Compound & System & Theory & Remark & Result \\
\hline
bare Ru(0001) & C atom (bonded to 3 H and Si; C-Si 1.89 Å) of intact adsorbed SiHMe3, coverage 0.99 per nm² & r2SCAN ΔSCF on r2SCAN+rVV10 geometries & not checked against measurements; at best metastable, as a reacted form is lower & core-level C 1s binding-energy shift (relative to C bonded to 3 H and Si in gaseous SiHMe3, after adding the adsorbate-free surface's work function) -1.38 eV; initial-state part of the C 1s shift (relative to C bonded to 3 H and Si in gaseous SiHMe3, after adding the adsorbate-free surface's work function) 1.42 eV; final-state (screening) part of the C 1s shift (relative to C bonded to 3 H and Si in gaseous SiHMe3, after adding the adsorbate-free surface's work function) -2.80 eV \\
α-cristobalite SiO$_{2}$(101) surface with 4.9 single silanol groups per nm² & C atom (in a molecule with no bond to the surface; bonded to 3 H and C; one of 4 alike) of intact adsorbed Si(OEt)4, coverage 0.61 × 10¹⁴ cm⁻² & r2SCAN ΔSCF on r2SCAN+rVV10 geometries & not checked against measurements & core-level C 1s binding-energy shift (relative to C bonded to 3 H and C in gaseous Si(OEt)4) 0.22 eV; initial-state part of the C 1s shift (relative to C bonded to 3 H and C in gaseous Si(OEt)4) 0.82 eV; final-state (screening) part of the C 1s shift (relative to C bonded to 3 H and C in gaseous Si(OEt)4) -0.60 eV \\
monoclinic HfO$_{2}$(-111) fluorinated to 18.3 F atoms/nm² & C atom (bonded to 3 H and C; one of 2 alike) of intact adsorbed iPrOH, coverage 0.76 × 10¹⁴ cm⁻² & HSE06 ΔSCF on r2SCAN+rVV10 geometries & not checked against measurements; the surface is metastable, as it has a lower form; a bond of the surface opens & core-level C 1s binding-energy shift (relative to C bonded to 3 H and C in gaseous iPrOH) 0.34 eV \\
clean Mo(110) & C atom (bonded to 3 F and C; C-F 1.34 to 1.36 Å, C-C 1.51 Å) of intact adsorbed hexafluoroacetylacetone (enol), coverage 0.89 × 10¹⁴ cm⁻² & RPBE ΔSCF on r2SCAN+rVV10 geometries & not checked against measurements & core-level C 1s binding-energy shift (relative to C bonded to 3 F and C in gaseous Hhfac, 1.32, 1.34, 1.35 and 1.54 Å from its heavy neighbours, after adding the adsorbate-free surface's work function) -2.57 eV \\